crystal	symmetry	system	functional	remark	surface formation energy [J/m²]	experimental value
Al3BAs4	R3m	(11-20) surface, 7.7 Å film	PET-OMAD-S (machine-learned potential)	-	0.63	-
ilmenite NaSbO3	R-3	(11-20) surface, 5.3 Å film	DFT (LDA)	doubtful: it includes the strain energy of another functional's geometry	1.17	-
TiBrCl	P4/nmm	(100) surface, 6.9 Å film	SevenNet-l3i5 (machine-learned potential)	-	-0.07	-
InScO3	C2/m	(100) surface, 5.8 Å film	DFT-PBE	-	0.80	-
HfS₄Sn(110) surface	Imma	slab thickness = 10.2 Å	DFT-PBE	doubtful: it includes the strain energy of another functional's geometry	0.34	-
CaClF(112̄0) surface	P6₃/mmc	slab thickness = 7.8 Å	PBE+D3(BJ)	doubtful: it includes the strain energy of another functional's geometry	0.71	-
GeNiPtSi(100) surface	Pmn2₁	slab thickness = 3.5 Å	DFT-PBE	-	1.05	-
rock-salt BaO	Fm-3m	(001) surface, 11.2 Å film	PET-MAD-S 1.6 (machine-learned potential)	-	0.43	-
CsGaS₂-mC16(001) surface	-	slab thickness = 5.5 Å	vdW-DF-cx	doubtful: it includes the strain energy of another functional's geometry	0.44	-
Si3C2Ge	I-4m2	(100) surface, 9.8 Å film	DFT-PBE	doubtful: it includes the strain energy of another functional's geometry	0.92	-
rock-salt CdTe	Fm-3m	(110) surface, 12.9 Å film	MACE-MPA-0 (machine-learned potential)	-	0.24	-
zinc-blende CdS	F-43m	(110) surface, 10.4 Å film	PW91	doubtful: it includes the strain energy of another functional's geometry	0.37	-
zircon (O₄SiZr)	-	(110) slab, slab thickness = 7.0 Å	DFT-PBEsol	-	1.27	-
anatase-type O₂Zr(001) surface	-	slab thickness = 13.3 Å	DFT-PBE	doubtful: it includes the strain energy of another functional's geometry	1.08	O2Zr (monoclinic, P21/c): mean surface energy 1.9 J/m² (surface enthalpy, derived from experimental data)
YAgPb	P-62m	(10-10) surface, 13.1 Å film	DFT (LDA)	doubtful: it includes the strain energy of another functional's geometry	1.38	-
CaF₂HfO₂(112̄0) surface	R3m	slab thickness = 5.5 Å	SevenNet-0 (machine-learned potential)	-	0.61	-
AgAlS₂(112̄0) surface	P3m1	slab thickness = 15.7 Å	DFT-r2SCAN	doubtful: it includes the strain energy of another functional's geometry	0.39	-
B1 CTi(110) surface	-	slab thickness = 6.1 Å	DFT-PBEsol	-	3.87	CTi (Fm-3m): mean surface energy 1.19 J/m² (face)
IrPtSi2	P21/m	(001) surface, 12.1 Å film	r²SCAN+SOC	doubtful: it includes the strain energy of another functional's geometry	2.09	-
PtSn₄(110) surface	Ccce	slab thickness = 11.2 Å	r²SCAN+rVV10	doubtful: it includes the strain energy of another functional's geometry	0.84	-
AlN₃Sc₂(001) surface	I4/mmm	slab thickness = 13.1 Å	r²SCAN+rVV10	doubtful: it includes the strain energy of another functional's geometry	1.32	-
hexagonal CrSi₂(0001) surface	-	slab thickness = 6.3 Å	rSCAN	doubtful: it includes the strain energy of another functional's geometry	1.96	-
9R-ZnS	R3m	(11-20) surface, 7.7 Å film	PET-OMat-S (machine-learned potential)	-	0.38	-
Nb₂O₅(010) surface	Pmmn	slab thickness = 6.4 Å	DFT-PBEsol	doubtful: it includes the strain energy of another functional's geometry	0.81	-
AsIn₃Sb₂(010) surface	Imm2	slab thickness = 20.3 Å	MACE-MPA-0 (machine-learned potential)	-	0.39	-
Mg3Zn2O5	I4/mmm	(110) surface, 4.2 Å film	rigid-ion Morse (force field)	-	1.05	-
ε-Ag3Sn	Pmmn	(100) surface, 9.6 Å film	DFT-PBE	doubtful: it includes the strain energy of another functional's geometry	0.62	-
AgCoIr(100) surface	Imm2	slab thickness = 5.4 Å	DFT-PBEsol	-	2.35	-
delafossite CoO₂Pt(112̄0) surface	-	slab thickness = 8.4 Å	DFT-PBEsol	-	1.93	-
rock-salt ZrC	Fm-3m	(110) surface, 6.6 Å film	DFT-r2SCAN	-	3.28	ZrC (Fm-3m): mean surface energy 0.9 J/m²
CuPt-ordered InSb₀.₅As₀.₅(112̄0) surface	R3m	slab thickness = 4.4 Å	DFT (LDA)	doubtful: it includes the strain energy of another functional's geometry	0.47	-
CuPt-ordered In₀.₅Ga₀.₅As(112̄0) surface	R3m	slab thickness = 6.2 Å	PET-OMAD-S (machine-learned potential)	-	0.56	-